{"formula": "Mn diffusion along the coincidence interface of Ru(0001) with β-Si3N4(0001)", "case": "matched at 25:3 surface cells, rotated by 30°, Si3N4 strained by 2.6% and 2.6%", "xc": "DFT-PBEsol", "remark": "the same calculation in r2SCAN missed its lab check; an idealized interface", "Mn–V pair migration energy along [2-1-10] (Ru sites) [eV]": 2.26, "Mn–V pair migration energy along [01-10] (Ru sites) [eV]": 2.26, "Mn interstitial/interstitialcy migration energy, [2-1-10] direction [eV]": 2.26, "Mn interstitial/interstitialcy migration energy, [01-10] direction [eV]": 2.26}